formula	symmetry	system	theory	remark	result	measured
In6TeO12	R-3, rhombohedral	S substituting for O (2-fold site), 8.33% S-doped	mBJ	-	onset of strong absorption (10 per μm) 4.095 eV; reflectance at 589 nm 10.61 %; refractive index at 589 nm 1.966; extinction coefficient at 589 nm 0.000; refractive index at 193 nm 2.132; extinction coefficient at 193 nm 0.528	-
Ca4SnTe5	I4/mmm	-	hybrid DFT (HSE06)	doubtful: the k-mesh, or the interpolation on it, may be too coarse	onset of strong absorption (10 per μm) 2.079 eV; reflectance at 589 nm 43.93 %; refractive index at 589 nm 4.836; extinction coefficient at 589 nm 0.665	-
ScYO4	Cm, monoclinic	-	DFT (PBEsol)	-	onset of strong absorption (10 per μm) 4.095 eV; reflectance at 589 nm 14.94 %; refractive index at 589 nm 2.260; extinction coefficient at 589 nm 0.000; refractive index at 193 nm 2.610; extinction coefficient at 193 nm 1.171	-
MgSrBaH6	P3m1, trigonal	-	DFT-LDA	-	onset of strong absorption (10 per μm) 3.289 eV; reflectance at 589 nm 18.29 %; refractive index at 589 nm 2.494; extinction coefficient at 589 nm 0.000; refractive index at 193 nm 1.696; extinction coefficient at 193 nm 1.576	-
cadmium germanium phosphide chalcopyrite	-	-	r²SCAN+rVV10	-	onset of strong absorption (10 per μm) 2.097 eV; reflectance at 589 nm 40.66 %; refractive index at 589 nm 4.463; extinction coefficient at 589 nm 0.490; refractive index at 193 nm 1.519; extinction coefficient at 193 nm 2.465	refractive index 3.15 (chalcopyrite, at 10600 nm)
HgZn3Cd2S3Se3	Cm, monoclinic	-	SOGGA11-X	-	onset of strong absorption (10 per μm) 4.127 eV; reflectance at 589 nm 15.11 %; refractive index at 589 nm 2.272; extinction coefficient at 589 nm 0.000; refractive index at 193 nm 2.643; extinction coefficient at 193 nm 0.908	-
lead hafnate	R-3c, rhombohedral	-	DFT (r2SCAN)	-	onset of strong absorption (10 per μm) 3.752 eV; reflectance at 589 nm 18.51 %; refractive index at 589 nm 2.510; extinction coefficient at 589 nm 0.000; refractive index at 193 nm 2.615; extinction coefficient at 193 nm 1.690	-
PbTaNbV2O11	R3m	-	OFR2	-	onset of strong absorption (10 per μm) 3.178 eV; reflectance at 589 nm 18.94 %; refractive index at 589 nm 2.541; extinction coefficient at 589 nm 0.000; refractive index at 193 nm 1.895; extinction coefficient at 193 nm 1.375	-
V4HgZn3O14	C2, monoclinic	-	DFT (PBEsol)	-	onset of strong absorption (10 per μm) 2.368 eV; reflectance at 589 nm 25.45 %; refractive index at 589 nm 3.027; extinction coefficient at 589 nm 0.154; refractive index at 193 nm 1.742; extinction coefficient at 193 nm 1.542	-
Au4CsRbAs2	F222, orthorhombic	-	rMGGAC	-	onset of strong absorption (10 per μm) 1.667 eV; reflectance at 589 nm 41.21 %; extinction coefficient at 589 nm 1.896; refractive index at 193 nm 1.410; extinction coefficient at 193 nm 1.003	-
Ba3SiS4O	R3m, rhombohedral	-	DD-r²SCANH	-	onset of strong absorption (10 per μm) 5.133 eV; reflectance at 589 nm 11.47 %; refractive index at 589 nm 2.025; extinction coefficient at 589 nm 0.000; refractive index at 193 nm 2.556; extinction coefficient at 193 nm 0.678	-
CaSnGeP2	R3m	-	LAK	-	onset of strong absorption (10 per μm) 0.982 eV; reflectance at 589 nm 42.31 %; extinction coefficient at 589 nm 1.501; refractive index at 193 nm 0.647; extinction coefficient at 193 nm 2.370	-
ordered ZnAs1.25P0.75	P1, triclinic	-	B1WC	-	onset of strong absorption (10 per μm) 2.640 eV; reflectance at 589 nm 30.16 %; refractive index at 589 nm 3.437; extinction coefficient at 589 nm 0.000; refractive index at 193 nm 2.248; extinction coefficient at 193 nm 2.674	-
Sn2HfS6	C2/m, monoclinic	-	rev-vdW-DF2	-	onset of strong absorption (10 per μm) 1.900 eV; reflectance at 589 nm 34.34 %; refractive index at 589 nm 3.676; extinction coefficient at 589 nm 0.728; refractive index at 193 nm 2.061; extinction coefficient at 193 nm 2.601	-
Be2Si2SbAs3	C2, monoclinic	-	PBEsol0	-	onset of strong absorption (10 per μm) 3.428 eV; reflectance at 589 nm 28.15 %; refractive index at 589 nm 3.260; extinction coefficient at 589 nm 0.005; refractive index at 193 nm 2.193; extinction coefficient at 193 nm 3.173	-
SiSbS3	R-3, rhombohedral	-	r²SCAN+D3(BJ)	-	onset of strong absorption (10 per μm) 2.126 eV; reflectance at 589 nm 35.54 %; extinction coefficient at 589 nm 0.450; refractive index at 193 nm 1.614; extinction coefficient at 193 nm 1.448	-